Q: What does HSE06 give for a C vacancy with N in place of Si beside it near the interface of SiO2 on the polar faces of 4H-SiC (3.8 Å inside 4H-SiC from interface 1, SiO2/4H-SiC on the (0001) Si face) (remark: one site in one model; the defect moves or rebonds away from this site; this method missed its lab check)?
A: The isotropic C-13 hyperfine coupling of the atom with the most spin at charge state -1 is 40.1 MHz.

Q: What does r²SCAN give for an O atom (neighbours In at 2.01 Å (which has 5 O), In at 2.09 Å (6 O), In at 2.11 Å (6 O)) in low-density amorphous structure of InGaZnO4 at 4.75 grams per cubic centimetre (defect-free, melt-quenched sample 6) (remark: not checked against measurements; a learned potential made the glass)?
A: The O 1s XPS binding energy shift (initial-state approximation) referenced to the mean of all O sites in the defect-free film is -0.07 eV.

Q: What does r²SCAN with HSE06 band edges give for As at an interstitial site in zincblende GeSi (space group F-43m) (remark: a lower state may be missing)?
A: The E_ZPL (electron capture, initial charge +1) is 0.63 eV, the Franck-Condon shift dFC for capture of an electron by a center of charge +1 is 0.23 eV, the mean phonon energy ħω for electron capture at q = +1 is 21 meV, the HR factor S, lower limit (e⁻ capture, charge state +1) is 11.0, the classical ΔEb for nonradiative electron capture at charge +1 is 0.17 eV and the emission linewidth at 300 K for electron capture by the +1 charge state is 0.26 eV.

Task: estimate the HSE06 result for substitutional Mn on the Si site in 4H-SiC (at the k site of Si, total magnetic moment 3 μ_B for q = 0 and 4 μ_B for q = -1) (remark: such values missed their lab check).
Answer: relaxation energy in charge state 0, from the equilibrium geometry of charge state -1 0.34 eV, Huang–Rhys factor for lattice relaxation after the charge-state change -1 → 0, evaluated in charge state 0 4.4, ħΩ (charge 0, 0/-1 configuration coordinate) 67 meV, relaxation energy in charge state -1, from the equilibrium geometry of charge state 0 0.37 eV, Huang–Rhys factor for lattice relaxation after the charge-state change 0 → -1, evaluated in charge state -1 4.7 and ħΩ (charge -1, 0/-1 configuration coordinate) 71 meV

Task: estimate the r²SCAN result for Ir (space group Fm-3m) (isotropic in-plane tensile strain, (100) orientation, out-of-plane lattice spacing optimized) (remark: past the first instability in r2SCAN).
Answer: d(Ir–Ir) of the most stretched bond at a biaxial strain of 8% 2.935 angstrom, d(Ir–Ir) of the most stretched bond at a biaxial strain of 10% 2.990 angstrom, d(Ir–Ir) of the most stretched bond at a biaxial strain of 11.2% 3.021 angstrom, d(Ir–Ir) of the most stretched bond at a biaxial strain of 12% 3.044 angstrom, d(Ir–Ir) of the most stretched bond at a biaxial strain of 12.5% 3.057 angstrom and d(Ir–Ir) of the most stretched bond at a biaxial strain of 13% 3.071 angstrom

Task: estimate the transition-state theory on optB88-vdW//r²SCAN+rVV10 result for dicarbonyl(methylcyclopentadienyl)(nitrosyl)molybdenum adsorbed on silicon (100) surface, 2×1 dimer reconstruction, with one hydrogen atom on each dimer atom (supercell area 1.18 nm², p_gas = 10 Pa) (remark: not checked against measurements).
Answer: log10 θeq of the intact molecule at 250 °C, neglecting reactions -7.6

Q: What does RPBE ΔSCF on r²SCAN+rVV10 geometries give for a surface Al atom (bonded to 6 Ru and 3 Al, and to Cl of the adsorbate; level with the adsorbate-free surface's top heavy atom; one of 2 alike) beside reacted Cl2 (split into 2 × Cl (on Al and Ru)) on bare RuAl(110) (coverage 1.00 per nm²) (remark: its lab check passed, but had no case like this; its calibration, in a metal, may not carry over; other products may be lower)?
A: The Fermi-referenced Al 2p3/2 XPS binding energy calibrated to a single measured peak is 72.38 eV.

Q: What does rev-vdW-DF2//r²SCAN+rVV10 give for the reaction SiH2(NEt2)2 → SiH(NEt2)2* + H* (SiH2(NEt2)2 = bis(diethylamino)silane) at a full inhibitor layer of (dimethylamino)trimethylsilane (bound by SiMe3(NMe2) → SiC5H14N* + ½ H2; 1.9 per nm²) on bare Ru(0001) (1.57 nm² cell) (remark: not checked against measurements; the inhibitors move aside, over an unknown barrier; the top may be a constrained point on the way into the layer)?
A: The apparent barrier (transition state vs. separated reactants) is 0.22 eV.

Task: estimate the LC-ωPBE-D3(BJ)/SMD//B3LYP-D4 with no outer waters and a literature proton hydration energy result for the acid ionization of [Sn(OH)(H2O)5]³⁺ in water to H⁺ and the conjugate base [Sn(OH)2(H2O)4]²⁺ (remark: the same calculation in ωB97M-V/SMD missed its lab check; the method's mean absolute error on like measurements is 4.1 log units).
Answer: ionisation constant pKa at 25 °C -11.9

Task: estimate the r²SCAN on r²SCAN+rVV10 geometries result for a surface Ti atom (bonded to 8 Si, and to Cl of the adsorbate; 0.1 Å above the adsorbate-free surface's top heavy atom) beside intact adsorbed MoO2Cl2 on clean (001) face of TiSi2 in the C54 structure (at a coverage of 0.64/nm²) (remark: the thin slab distorts; the surface is metastable, as it has a lower form; partly dissociated, with a bond stretched by over 18%; at best metastable, as a reacted form is lower).
Answer: ground-state partial charge on Ti from Bader analysis 1.31 e and Bader charge on Ti in the core-hole state, including the charge of the hole 0.92 e

Q: What does HISS give for substitutional F on the O site in low quartz (SiO2) (net magnetization 1 μB (q = 0), 0 μB (q = -1), metastable geometry for q = -1) (remark: one charge is never the lowest (negative U); such barriers missed their lab check, and real ones can be far lower)?
A: The ΔEb for electron capture, q = 0 (classical, from potential energy curves along the configuration coordinate) is 0.02 eV and the Marcus-theory energy barrier to electron capture, initial charge 0 is 0.02 eV.

Task: estimate the ωB97M-V with measured sublimation enthalpies and rev-vdW-DF2's formation energy of the solid result for the reaction Ta((CH3)3CN)(N(CH3)2)3(g) + 6 Al(C2H5)3(g) → Al3Ta(s) + 3 Al(N(CH3)2)(C2H5)2(g) + (CH3)3CNH2(g) + 12 C2H4(g) + 5 H2(g) (remark: this method missed its lab check).
Answer: heat of reaction at 298 K (ΔH) 7.86 eV

Task: estimate the r²SCAN+rVV10//rev-vdW-DF2 result for the (111) Al2Pt surface (space group Fm-3m) (outer planes as cut: Al/Al/Pt/Al at depths of 0.0/1.7/2.6/3.4 Å) (remark: not checked against measurements).
Answer: specific surface energy (at mid-range chemical potentials) 2.32 J/m2

Q: What does rev-vdW-DF2 give for the reaction Co(Cp)* + O* → Co(cyclo[CCHCHCHCH])* + OH* on Co(0001)?
A: The stretched C-H bond length in the TS geometry (bond breaking) is 1.47 angstrom, the H–O distance in the transition state, forming bond is 1.19 angstrom, the absolute value of the transition-state imaginary frequency, frozen slab is 1205 cm^-1, the net Bader charge on the adsorbate in the activated complex is -0.87 e and the ZPE(TS) − ZPE(reactant state) is -0.18 eV.

Q: What does HSE06 give for substitutional Fe on the Sn site in rutile SnO2 (space group P42/mnm) (defect charge +1, spin magnetic moment 3 μB)?
A: The on-site spring constant k_min of iron in the most compliant direction is 17.9 eV/Å², the on-site IFC of Fe (intermediate axis) is 19.9 eV/Å² and the on-site force constant of Fe along the stiffest direction is 27.3 eV/Å².

Task: estimate the HSE06 result for substitutional Y on the Si site in ZrSiO4 (space group I41/amd) (remark: this charge state isn't settled).
Answer: minimum Y–O interatomic distance in charge state +3 2.00 angstrom, Y dopant offset from the lattice site at q = +3 1.57 angstrom, minimum Y–O interatomic distance in charge state +2 2.04 angstrom, Y dopant offset from the lattice site at q = +2 1.35 angstrom, minimum Y–O interatomic distance in charge state -1 2.00 angstrom and Y dopant offset from the lattice site at q = -1 0.02 angstrom

Q: What does HSE06 ΔSCF on r²SCAN+rVV10 geometries give for a Si atom (in C8H11O2Si; bonded to 2 O and C, and to 2 O of the surface) of the adsorbed product of the step O-H* + SiPh(OMe)3 → O-SiPh(OMe)2* + MeOH on hydroxylated (-111) surface of monoclinic HfO2 with 2.3 terminal and 2.3 bridging OH groups per nm² (at a coverage of 0.76/nm²) (remark: its lab check passed, but had no case like this; the product may have lower forms)?
A: The silicon 2p3/2 ionisation energy referred to the adsorbate-free surface's vacuum level after calibration against a single measured line is 106.80 eV.

Q: What does ωB97M-V//ωB97X-D3(BJ) give for anion dissociation (MnOF⁻ → MnF + O⁻, gas phase) (remark: not checked against measurements)?
A: The dissociation energy D_0 is 4.83 eV.

Task: estimate the HSE06 result for an O vacancy capturing one H in amorphous In-Zn-O (In:Zn = 5:1) (mean value over the sites) (remark: a learned potential made the glass; not checked against measurements).
Answer: reaction energy per H for filling the vacancy from H2 gas (negative = favorable), charge state +2 when empty and +1 when filled, Fermi level at the CBM 0.01 eV and reaction energy per H for filling the vacancy from H2 gas (negative = favorable), charge state 0 when empty and +1 when filled, Fermi level at the CBM -0.86 eV

Task: estimate the PBEsol result for monoclinic ZrO2 of space group P21/c doped with Y (12.5% of cation sites) and Ge (6.25% of cation sites), compensated by vacancies on 3.12% of O sites (zero stress, one Zr26Y4Ge2O62 special quasirandom structure (SQS)) (remark: not checked against measurements).
Answer: shortest axis of the pseudocubic unit cell 5.152 angstrom, intermediate pseudo-cubic cell parameter 5.183 angstrom and longest pseudocubic lattice parameter 5.352 angstrom

Task: estimate the r²SCAN+rVV10//rev-vdW-DF2 result for the reaction Ti(CH3CH(CH3)O)4* → Ti(CH3CH(CH3)O)3(CH3C(CH3)O)* + H* on Al-terminated γ-TiAl(110) (remark: this method puts whole depositions too far uphill; the slab's lower magnetic state isn't used).
Answer: ΔEr (each adsorbed species calculated separately) 0.29 eV

Q: What does r²SCAN give for the bound F–vacancy pair, with the vacancy on the Ti site, in TiSi (space group Pnma) (remark: not checked against measurements)?
A: The common logarithm of the vacancy content per matrix atom that puts half of the F in F–vacancy complexes at 100 °C is -20.2, the common logarithm of the vacancy content per matrix atom that puts half of the F in F–vacancy complexes at 400 °C is -11.5 and the common logarithm of the vacancy content per matrix atom that puts half of the F in F–vacancy complexes at 800 °C is -7.5.

Q: What does ωB97M-V/C-PCM//B3LYP-D4 give for the aqueous cleavage of the Si-N bond of Si(NH2)2-NH in the ring Si(NH2)2NH(SiH2NH)2 (a cluster model of silicon nitride) by acid hydrolysis with H3O⁺ (3 further explicit waters, etchant at 1 mol/L, associative path) (remark: this method missed its lab check; in ωB97M-V/SMD it lies below a neighboring minimum, so is no barrier from that side)?
A: The ΔG‡ of TS4 (H transfer) measured from the separated reactants at 25 °C is 8.1 kJ/mol and the G_rel (TS5, H transfer, 25 °C, zero at separated reactants) is 4.8 kJ/mol.

Task: estimate the LDA result for tetragonal (P42/nmc) HfO2 with Ba on 3.12% of the cation sites and compensating vacancies on 1.56% of the O sites (clamped to the polar phase's (111) plane at -3% biaxial strain, in its own lowest orientation, one quasi-random Hf31BaO63 cell) (remark: not checked against measurements; the tetragonal cell is distorted, and is tetragonal only on average).
Answer: shortest axis of the pseudocubic unit cell 5.013 angstrom, intermediate pseudo-cubic cell parameter 5.043 angstrom and longest pseudocubic lattice parameter 5.071 angstrom